{"formula": "LiPdGa2", "sg": "Fm-3m, No. 225", "xc": "SevenNet-l3i5 (machine-learned potential)", "remark": "without LO-TO splitting", "top zone-centre optical mode [cm^-1]": 330}
{"formula": "Pd2Au3In2Sn3", "sg": "P2/m, No. 10", "xc": "WC", "DOS within ~0.2 eV of EF [states/eV per atom]": 0.402}
{"formula": "Ge7Si", "sg": "C2/m", "xc": "PBEsol", "volume per atom [Å^3/atom]": 22.6}
{"formula": "MgGa2As2", "sg": "Cmmm, No. 65", "xc": "LDA", "volume per atom [Å^3/atom]": 19.5}
{"formula": "AgCo3", "sg": "Pm-3m, No. 221", "xc": "PBE", "E_form [eV/atom]": 0.35}
{"formula": "BC8 tin", "xc": "GFN1-xTB (tight binding)", "relative total energy (P63/mmc phase taken as zero) [meV per atom]": 23.37}
{"formula": "LaLuGeI2", "case": "sheet", "xc": "PBEsol", "remark": "doubtful: the gap is so narrow that the bands may be inverted", "electron effective mass [m0]": 0.20}
{"formula": "Li6WO6", "sg": "R-3", "xc": "PBE", "E_form [eV/atom]": -2.12}
{"formula": "Cu3TaSe4", "sg": "P-43m", "xc": "PBEsol", "bulk modulus B [GPa]": 39}
{"formula": "Ba3In2O3Se3", "sg": "Imm2", "xc": "r2SCAN", "directional harmonic mean hole mass ⟨1/mh*⟩⁻¹ [m0]": 0.648}
{"formula": "Si2CGe", "sg": "Cm, No. 8", "case": "+2.4% axial strain in the [100] direction", "xc": "PBEsol", "volume per atom [Å^3/atom]": 15.1}
{"formula": "MgZn3O4", "sg": "I-42m", "case": "-3% biaxial strain in the (100) plane", "xc": "PET-OMat-S+D3(BJ) (machine-learned potential)", "E_strained − E_unstrained [meV per atom]": 7.440, "mean in-plane stress (negative in compression) [GPa]": -3.452}
{"formula": "NbCo6Ge6", "sg": "P6/mmm, No. 191", "case": "with the lattice vectors of NbRh6Ge6", "xc": "RPBE", "DOS within ~0.4 eV of EF [states/eV per atom]": 0.983}
{"formula": "cinnabar-type mercury selenide", "sg": "P3221, No. 154", "case": "under biaxial strain of +0.75% in the (0001) plane", "xc": "HSEsol", "calculated minimum direct band gap [eV]": 1.276, "expt.": "unstrained HgSe (F-43m): band gap 0.0 eV (zero-gap material)"}
{"formula": "PbZr3O4H6", "sg": "Fm-3m", "case": "at 12 GPa", "xc": "r2SCAN+rVV10", "volume per atom [Å^3/atom]": 10.0}
{"formula": "Mg3Zn5O8", "sg": "Pm", "case": "+1% uniaxial strain along [001]", "xc": "LDA", "electron effective mass [m0]": 0.24}